Calculated properties

PBEsol + Landauer transport run on Ru at the Σ7 (321)[-111] symmetric tilt grain boundary in fcc Cu, substituting for Cu, 4.18 solute atoms per nm² (remark: the same calculation in r2SCAN missed its lab check on pure metals' clean boundaries; what a magnetic solute adds depends strongly on the functional; the functionals differ on the solute's moment; may not be converged; its magnetic state is unsure) finished: additional specific resistance due to the solute = 0.594 fΩ m², RA = 0.749 fΩ m², electron reflection coefficient R (mean) = 46.2 %, area-normalized Landauer conductance = 0.6164 ×10¹⁵ S/m²
PBEsol on r2SCAN+rVV10 geometries run on ferroelectric Pca2_1 Hf0.5Zr0.5O2(001) film sandwiched between Mo(110) electrodes under short-circuit conditions, thickness 8 cation planes, ordered alloy, bcc Mo electrodes strained onto the film, abrupt single-domain, P with respect to cubic fluorite, top interface with its first electrode layer replaced by Al (remark: not checked against measurements; an electrode reconstructed; such voltages were far off in lab checks, mostly with the wrong sign) finished: V_bi at D = 0 (top electron barrier minus bottom) = -0.54 V
ωB97M-V//ωB97X-D3(BJ) run on gas-phase abstraction WH2Cp2 + Br → WHCp2 + HBr (remark: this method missed its lab check on activation energies; the saddle lies below the separated products; strong spin-orbit coupling is left out) finished: 298 K activation enthalpy for the doublet channel measured from the separated-reactant asymptote = -80.5 kJ mol⁻¹
HSE06 run on tetragonal Al2SbAs (P-4m2, no. 115), interstitial oxygen, ordered alloy, chemical potentials referenced to the elemental phases (remark: a lower state may be missing; not checked against measurements) finished: defect formation energy E^f for a mid-gap Fermi level = -2.14 eV, most stable charge state with the Fermi level at midgap = -1 e, formation energy at the VBM for charge state +1 = -1.99 eV, formation energy at the VBM for charge state -1 = -1.47 eV, formation energy at the VBM for charge state -2 = -0.67 eV
TASK on r2SCAN geometries run on SnO2 (P42/mnm) with Se on 3.12% of the O sites (1.7×10²¹ cm⁻³), periodic array of neutral dopants, at the undoped r2SCAN lattice, site symmetry m, no spin-orbit coupling (remark: not checked against measurements; another form is close in energy, and other methods may prefer it) finished: doped-to-undoped conduction band velocity ratio at the filling level for one electron per dopant, corrected for supercell band folding = 0.97, spectral weight retained by the unfolded CB at the energy that one electron per dopant would fill it to = 93 %, proportion of conduction-band wavefunction weight on Se sites at E_F assuming one electron per dopant = 2.6 %, wavefunction weight of the undoped conduction band on the replaced atom, at the nominal Fermi level for one electron per impurity atom = 1.5 %
RPBE//r2SCAN+rVV10 run on N/Al(100) with 0.8 N atoms nm⁻² adsorbed on the originally clean surface, reaction NH3(g) → N(surface) + 3/2 H2(g), 1.27 nm² surface cell (remark: r2SCAN+rVV10 missed its lab check; a rebuilt layer, which a real surface needn't reach) finished: mean energy of reaction for building up this coverage from zero = 0.34 eV
r2SCAN+rVV10//rev-vdW-DF2 run on step in which adsorbed CH3N(C)CH2C(CH3)O and adsorbed O react to give adsorbed CH3N(C)CH2C(CH2)O and adsorbed OH on Ni(111) (remark: the same calculation in rev-vdW-DF2 missed its lab check; the barrier may be too low, as DFT didn't follow the whole path) finished: activation energy relative to the separately adsorbed reactants = 0.64 eV
HSE06 on r2SCAN geometries run on a-InGaZnO (In:Ga:Zn = 1:3:6), O atom (bonded to 1 Ga and 3 Zn; 3.28 Å from the defect) at interstitial H (charge +1; as a hydroxyl; nearest metals Zn at 2.4 Å, Zn at 2.4 Å, Zn at 2.5 Å, In at 2.8 Å and Ga at 2.8 Å) (remark: such values missed their lab check; a learned potential made the glass; includes a lasting rearrangement of the glass) finished: electric quadrupole coupling constant C_Q of the O-17 nucleus = 2.91 MHz
HSE06 run on tetragonal HfSiO4 (hafnium silicate) (I41/amd, no. 141), complex of an yttrium dopant on a hafnium site and interstitial hydrogen, lowest-energy configuration for each charge state (remark: not checked against measurements) finished: Ω_rel at q = 0 = 9.7 Å3, strain derivative of the formation energy in charge state 0 under tensile biaxial strain in the (001) plane = -186 meV/%, strain derivative of the defect formation energy for uniaxial stress along [100] (tensile strain positive), charge state 0, minimum over defect orientations = -111 meV/%, strain derivative of the defect formation energy for uniaxial stress along [100] (tensile strain positive), charge state 0, maximum over defect orientations = -66 meV/%
RPBE ΔSCF on r2SCAN+rVV10 geometries run on bare Ru(0001), N atom (bonded to H and 2 C, and to Ru of the surface) of intact adsorbed HNEtMe, coverage 0.99 per nm² (remark: not checked against measurements) finished: core-level N 1s binding-energy shift (relative to N bonded to H and 2 C in gaseous HNEtMe, after adding the adsorbate-free surface's work function) = 0.00 eV
HSE06 on r2SCAN geometries run on amorphous gallium zinc oxide with an atomic Ga:Zn ratio of 1:2, Ga atom (bonded to 4 O; 3.58 Å from the defect) at interstitial H (charge -1; as a hydroxyl; nearest metals Ga at 2.5 Å, Zn at 2.6 Å, Zn at 2.7 Å, Zn at 2.8 Å and Ga at 2.8 Å) (remark: such values missed their lab check; a learned potential made the glass; metals trap two of the electrons, and in HSE06 such forms are almost never as stable as charge +1) finished: ⁷¹Ga C_Q = 13.5 MHz
r²SCAN run on antipolar orthorhombic Pbca HfO2 with a barium cation fraction of 6.25% and a compensating oxygen-vacancy concentration of 3.12% of O sites, coherent with the (001) plane of the polar phase at 0% biaxial strain, in its own most stable orientation, one SQS supercell (Hf30Ba2O62) (remark: not checked against measurements) finished: shortest pseudocubic lattice parameter = 5.030 angstrom, intermediate-length cell edge in the pseudocubic setting = 5.119 angstrom, pseudocubic long-axis length = 5.295 angstrom